First-principles data

aqueous [MoO3(C6H4NO2)(H2O)]⁻, distorted octahedral, singlet, ligand bound by 1 carboxyl O and 1 ring N; ligand, in any protonation state: picolinate / B3LYP-D4/C-PCM with no outer waters / O–H distance for the bond involving the most positive hydrogen atom: 0.971 angstrom / zero-point energy (ZPE): 333.3 kJ mol⁻¹ / coordination number of the Mo center: 6
amorphous SiO2 with one OH group per six Si atoms (Si36O75H6 model), one triplet O2 molecule, most stable site in a single supercell, center 3.07 Å from the nearest unperturbed host atom, shortest guest–host distance d(O–H) = 2.84 Å, static / r2SCAN+rVV10 (remark: the glass is a bond-switching model; the search can miss sites where the gas takes an electron or reacts) / net AIM charge on the molecule: -0.01 e / molecular spin moment ratio μ_mol/μ_free: 0.99 / intramolecular bond length: 1.225 angstrom / maximum displacement magnitude among the glass matrix atoms: 0.04 angstrom / E_strain (glass): 0.00 eV
t-phase ZrO2 (P42/nmc) with 6.25% Ag (cation-site basis) and 4.69% compensating O vacancies (O-site basis), no applied stress, one SQS realization with cell contents Zr30Ag2O61 / r2SCAN+rVV10 / V/N_cation: 33.65 Å³
amorphous ternary oxide containing indium and zinc in a mole ratio of 1 to 3, O atom (bonded to 4 Zn; 3.07 Å from the defect) at an O vacancy (charge 0; the missing O was bonded to 2 In and 1 Zn; nearest metals Zn at 1.6 Å, In at 1.9 Å, In at 2.3 Å, Zn at 2.7 Å and Zn at 3.1 Å) / LAK on r2SCAN geometries (remark: such values missed their lab check; a learned potential made the glass; it may ionize in a larger cell) / ¹⁷O NMR quadrupolar coupling parameter C_Q: 2.65 MHz
gas-phase reaction MoCl5 + Si(CH3)(OSiH3)3 → Mo(CH3)Cl4 + SiCl(OSiH3)3, second reactant: a molecular model of a methyl; surface modeled: a low-k organosilicate / PW6B95-D3(BJ)//ωB97X-D3(BJ) (remark: not checked against measurements) / enthalpy change from reactants to products at 298 K: -4.8 kJ mol⁻¹
CH3CHNCH3* on Al-terminated θ-CuAl2(001) / rev-vdW-DF2 / adsorption zero-point energy difference, adsorbed minus free state: 0.04 eV / net Bader charge of the adsorbate: -1.62 e / adsorption-induced work function change at a coverage of one adsorbate per 1.46 nm²: -0.29 eV / upper end of the adsorbate's harmonic vibrational spectrum: 2990 1/cm
pristine NiSi(010) in the Pnma setting with b as the smallest lattice parameter, C atom (bonded to 3 H and N; one of 2 alike) of intact adsorbed SiMe3(NMe2), surface coverage 0.89 nm⁻² / RPBE ΔSCF on r2SCAN+rVV10 geometries (remark: not checked against measurements; the thin slab distorts; the surface is metastable, as it has a lower form) / C 1s binding energy plus the adsorbate-free surface's work function, minus the 1s binding energy of C bonded to 3 H and one N in gas-phase Me3SiNMe2: -0.65 eV
iridium in Fm-3m, tensile loading in the [110] direction, uniaxial stress state / RPBE / true stress at 1% tensile strain: 5.14 GPa / true stress at 2.5% tensile strain: 11.8 GPa / true stress at 5% tensile strain: 20.3 GPa / true stress at 7.5% tensile strain: 25.4 GPa
rutile TiO2 with 1 Ti replaced by Er and 1 interstitial hydrogen in a supercell of 8 formula units, lowest-energy config. found, stress = 0, SG P1, ideal rutile axes, a ≤ b / PBEsol on r2SCAN+rVV10 geometries (remark: not checked against measurements) / mean Z*_aa(Ti): 5.64 e / avg. Ti Born effective charge (BEC, bb component): 5.77 e / average Born effective charge of Ti along the c axis: 6.73 e / mean Z*_aa(Er): 4.21 e / avg. Er Born effective charge (BEC, bb component): 4.36 e / average Born effective charge of Er along the c axis: 5.01 e
clean (0001) surface of ruthenium, (cyclopentadienyl)tris(dimethylamido)hafnium adsorbed on a full inhibitor layer of 1,2,4-triazole (bound by triazole → C2H3N3*; 3.8 per nm²), 1.57 nm² supercell, gas pressure 10 Pa / transition-state theory on rev-vdW-DF2//r2SCAN+rVV10 (remark: not checked against measurements; with estimated vibrations) / common logarithm of the fraction of sites occupied by the intact molecule at equilibrium at 250 °C, disregarding reactions: -8.8
polar orthorhombic (Pca21) ZrO2 with 12.5% Ge on the cation sites, the dopants filling adjacent cation planes in turn, normal to the a axis, uniform P → −P switching, polar ↔ spacer layer conversion, unstressed Zr28Ge4O64 cell / DFT-LDA (remark: the same calculation in r2SCAN+rVV10 missed its lab check; real films switch at far lower fields) / E_c (intrinsic, max. path slope, forward): 8.5 MV/cm / intrinsic coercive field from the maximum slope of the switching path, backward: 6.8 MV/cm
amorphous In-Ga-Zn oxide (In:Ga:Zn = 2:2:1), In atom (neighbours O at 2.12, 2.16, 2.16 and 2.18 Å; H at 1.75 Å; nearest metal Ga at 3.24 Å; 1.75 Å from the defect) at interstitial H (charge -1; as H on metal; nearest metals In at 1.7 Å, Ga at 2.5 Å, Ga at 2.6 Å, Zn at 3.2 Å and Ga at 3.3 Å) / LAK on r2SCAN geometries (remark: such values missed their lab check, which had only other elements; a learned potential made the glass; usually not the lowest form at this charge; includes a lasting rearrangement of the glass) / ¹¹⁵In quadrupole coupling C_Q (eQV_zz/h): -374 MHz / η (EFG): 0.37